Computed values

PtNiO4 (C2/m), sheet, 1 layer by DFT-LDA (remark: doubtful: it includes the strain energy of another functional's geometry) -> ΔE$_{f}$ -0.82 eV/atom
In$_{4}$P$_{2}$AsSb (P$\bar{4}$2m, tetragonal), Te-for-Sb substitution (Te$_{Sb}$), site fraction 1/4 by revTPSS (remark: doubtful: it includes the strain energy of another functional's geometry) -> substitutional energy 0.00 eV
Zr2NbN3 (P-3m1) by PET-OMat-S (machine-learned potential) -> atomic volume 11.7 Å³/atom
PtLiAgH$_{2}$ (C2/c, monoclinic) by DFT-LDA (remark: doubtful: the cell and its end members may not have kept one structure) -> excess enthalpy over a mechanical mixture of Immm PtAg$_{2}$H$_{2}$ and Immm PtLi$_{2}$H$_{2}$ 5.150 meV per atom